First-principles data

- aqueous Sn-O scission with F⁻ as the etching species (Sn(OH)₂F-OSn(OH)₃ cluster for SnO₂), 3 additional explicit waters, etchant concentration 1 mol/L, via initial coordination of the entering group to the metal: ωB97M-V/SMD//B3LYP-D4 (remark: this method missed its lab check; includes the metal's uptake of water; the metal may hold too few waters; forms with a further bridge, which can be much lower, were left out) ΔG_RC relative to isolated reactants (T = 25 °C) -94.0 kJ mol⁻¹, activation free energy from the separated reactants to the first transition state (Sn–F bond formation) at 25 °C -81.4 kJ mol⁻¹, ΔG of the intermediate vs. separated reactants (bond intact, new ligand other than H2O on the metal, 25 °C) -143.9 kJ mol⁻¹, Gibbs energy of the Sn–O cleavage transition state (TS2) at 25 °C measured from the reactants at infinite separation -92.0 kJ mol⁻¹, ΔG(separated reactants → product complex) at 25 °C -102.6 kJ mol⁻¹
- SiH(GeH₃)(OH)-GeH₃ + H₂O₂ reaction in water (Si–Ge bond oxidation, cluster model of SiGe), reactants plus 3 explicit H2O, etchant conc. 1 M, multistep oxidative route: LC-ωPBE-D3(BJ)/SMD//B3LYP-D4 (remark: this method missed its lab check) ΔG_RC relative to isolated reactants (T = 25 °C) 25.4 kJ mol⁻¹, relative Gibbs energy of intermediate 1 (adduct, 25 °C, separated reactants = 0) 81.7 kJ mol⁻¹, relative Gibbs energy of the adduct INT2 (25 °C, separated reactants as zero) 39.6 kJ mol⁻¹, Gibbs energy of the third transition state relative to the separated reactants (Ge-O forms, Si-Ge breaks, O-O breaks and H transfer, 25 °C) 109.6 kJ/mol, ΔG(separated reactants → product complex) at 25 °C -430.1 kJ mol⁻¹
- Si–Ge bond oxidation by peracetic acid in water (SiH(SiH₃)₂–GeH₃ cluster model of SiGe), oxidation by a one-step mechanism, 1 mol dm⁻³ etchant, 3 explicit water molecules added: r²SCAN-D4/SMD//B3LYP-D4 (remark: this method missed its lab check) ΔG_RC relative to isolated reactants (T = 25 °C) 23.6 kJ mol⁻¹, Gibbs energy of the transition state relative to the separated reactants (Si-O forms, Ge-O forms, Si-Ge breaks, O-O breaks and 2 H transfers, 25 °C) 84.1 kJ/mol, ΔG(separated reactants → product complex) at 25 °C -373.9 kJ mol⁻¹
- HF₂⁻-mediated In–P bond scission in the InP model cluster In(OH)₂(H₂O)-PH₂ in water, 3 additional explicit waters, etchant concentration 1 mol/L, via initial coordination of the entering group to the metal: ωB97M-V/C-PCM//B3LYP-D4 (remark: this method missed its lab check; includes the metal's uptake of water; the metal may hold too few waters) ΔG_RC relative to isolated reactants (T = 25 °C) -25.1 kJ mol⁻¹, activation free energy from the separated reactants to the first transition state (In–F bond formation) at 25 °C -4.8 kJ mol⁻¹, G_rel of the 1st intermediate (intact bond, new metal-bound group other than H2O, T = 25 °C, referenced to separated reactants) -42.1 kJ mol⁻¹, G(TS2) − G(separated reactants) for H transfer at 25 °C 37.9 kJ mol⁻¹, ΔG(separated reactants → Int2) at 25 °C, with the bond still intact and a new ligand other than water on the metal -9.1 kJ mol⁻¹, ΔG‡ for In-P bond cleavage via TS3 measured from the separated reactants at 25 °C -1.3 kJ mol⁻¹
- Ga(OH)₂(H₂O)-SbH₂ + H₂O₂ reaction in water (Ga–Sb bond oxidation, cluster model of GaSb), reactants plus 3 explicit H2O, etchant conc. 1 M, multistep oxidative route: r²SCAN-D4/SMD//B3LYP-D4 (remark: this method missed its lab check; includes the metal's uptake of water; the metal may hold too few waters) ΔG_RC relative to isolated reactants (T = 25 °C) -12.9 kJ mol⁻¹, free energy of TS1 (Ga–O formation with H transfer) relative to the isolated reactants at 25 °C 45.8 kJ mol⁻¹, ΔG of the intermediate vs. separated reactants (bond intact, new ligand other than H2O on the metal, 25 °C) -12.4 kJ mol⁻¹, Gibbs energy of the second transition state relative to the separated reactants (Ga-O forms, Sb-O forms, Ga-Sb breaks and O-O breaks, 25 °C) 47.1 kJ/mol, ΔG(separated reactants → product complex) at 25 °C -349.4 kJ mol⁻¹
- the aqueous oxidation of the Ge-H bond of Ge(GeH3)F2-H (a cluster model of germanium) by HO2⁻, 3 further explicit waters, etchant at 1 mol/L, multistep oxidation: PBE0-D3(BJ)/SMD//B3LYP-D4 (remark: this method missed its lab check) ΔG_RC relative to isolated reactants (T = 25 °C) 25.7 kJ mol⁻¹, ΔG of the adduct intermediate with respect to the separate reactants at 25 °C -22.9 kJ mol⁻¹, ΔG(25 °C) for separated reactants → TS2 (Ge–H and O–O cleavage with H–O formation and H transfer) 70.2 kJ mol⁻¹, ΔG(separated reactants → product complex) at 25 °C -419.0 kJ mol⁻¹
- aqueous oxidation of the Si-Sb bond of SiH2(OH)-SbH2 (a cluster model of antimony-doped silicon) by HO2⁻, reactants plus 3 explicit H2O, etchant conc. 1 M, multistep oxidative route: ωB97M-V/C-PCM//B3LYP-D4 (remark: this method missed its lab check) ΔG_RC relative to isolated reactants (T = 25 °C) -16.0 kJ mol⁻¹, activation free energy from the separated reactants to the first transition state (Si–O bond formation) at 25 °C 16.8 kJ mol⁻¹, ΔG of the adduct intermediate with respect to the separate reactants at 25 °C -27.4 kJ mol⁻¹, free energy of the second transition state (formation of the Sb-O bond with cleavage of the Si-Sb and O-O bonds) with respect to the isolated reactants at 25 °C 1.4 kJ mol⁻¹, ΔG(separated reactants → product complex) at 25 °C -417.3 kJ mol⁻¹
- the aqueous cleavage of the Si-N bond of Si(NHSiH3)2F-NHSiH3 (a cluster model of silicon nitride) by HF with H3PO4, 3 further explicit waters, etchant at 1 mol/L, its parts already together, associative path: LC-ωPBE-D3(BJ)/SMD//B3LYP-D4 (remark: this method missed its lab check) ΔG_RC relative to isolated reactants (T = 25 °C) 16.0 kJ mol⁻¹, free energy of TS1 (Si–F formation with H transfer) relative to the isolated reactants at 25 °C 42.1 kJ mol⁻¹, relative Gibbs energy of intermediate 1 (adduct, 25 °C, separated reactants = 0) -11.7 kJ mol⁻¹, free energy at 25 °C of the second activated complex (2 hydrogen transfers) relative to the sum of the individual reactant free energies 4.1 kJ mol⁻¹, relative Gibbs energy of the adduct INT2 (25 °C, separated reactants as zero) -3.3 kJ mol⁻¹, ΔG(TS3, Si–O formation) vs. separated reactants at 25 °C 11.3 kJ mol⁻¹